formula; system; method; remark; XPS chemical shift of Co 2p3/2 from the substrate component [eV]
bare CoSi2(111), ending in a Si-Co-Si trilayer; "surface Co atom (bonded to 7 Si, and to 2 C of the adsorbate; 0.4 Å below the adsorbate-free surface's top heavy atom) beside intact adsorbed CpH, coverage 0.91 per nm²"; RPBE ΔSCF on r2SCAN+rVV10 geometries; its lab check passed, but had no case like this; -0.10